At the r2SCAN level, TiWO5 (I4mm) (at 12 GPa) shows a unit cell dimension a of 5.116 Å, a lattice parameter c of 8.529 Å, a ρ_calc of 4.637 g cm⁻³, a nearest-neighbor distance averaged over all atoms of 1.812 Å, a minimum first-shell distance around Ti of 1.800 Å and a longest center-to-vertex distance in the Ti coordination polyhedron of 1.848 Å.

According to PBE+D3(BJ), CaSnO2 (P4mm) (using the PbSnO2 cell parameters) (remark: without LO-TO splitting) has a highest-frequency Γ mode without LO–TO splitting of 474 cm⁻¹.

According to RPBE, CrFeHgZn (P4mm) (at 8 GPa) (remark: not the ground state) has a calculated band gap E_g of 0.00 eV.

At the LDA level, SiSn (F-43m) shows a calculated E_g^dir of 0.622 eV.

According to r2SCAN, SrAl2HfO6 (P4/mmm) has a unit cell dimension a of 3.679 Å, a lattice parameter c of 7.359 Å, a ρ_calc of 6.938 g cm⁻³ and a nearest-neighbor distance averaged over all atoms of 1.974 Å.

At the HSE06@PBE level, Y3GaAl2N6 (P3m1) shows a calculated band gap E_g of 2.51 eV.

At the rSCAN level, perovskite KZnF3 (Pm-3m) (-2.25% uniaxial strain along [001], other dimensions held) shows a calculated band gap E_g of 4.85 eV.

At the PBE level, lithium niobate-type TiFeO3 (+1.6% axial strain in the [0001] direction) shows a calculated band gap E_g of 0.00 eV.